Simulation summary

r2SCAN + SOC run on Al5AgTe8 in #111, holes in the valence band (remark: The undoped crystal's own electrons and holes change the coefficient by 10 μV/K or more up to 10¹⁸ per cm³ at 900 K, and the second set's often at heavier doping and lower temperature too. Those values hang on the gap, and on giving electrons and holes the same relaxation time. r2SCAN usually makes a gap too narrow. HSE06 gives these bands a gap of 1.63 eV) finished: Seebeck coefficient at 300 K (doping 1e+18 per cm³) = 622 μV/K, Seebeck coefficient at 300 K (doping 1e+19 per cm³) = 423 μV/K, Seebeck coefficient at 300 K (doping 1e+20 per cm³) = 227 μV/K, Seebeck coefficient at 300 K (doping 1e+21 per cm³) = 64 μV/K
HSE06 + SOC run on SrB6 in #221, holes in the valence band finished: Seebeck coefficient at 300 K (doping 1e+18 per cm³) = 484 μV/K, Seebeck coefficient at 300 K (doping 1e+19 per cm³) = 290 μV/K, Seebeck coefficient at 300 K (doping 1e+20 per cm³) = 120 μV/K, Seebeck coefficient at 300 K (doping 1e+21 per cm³) = 38 μV/K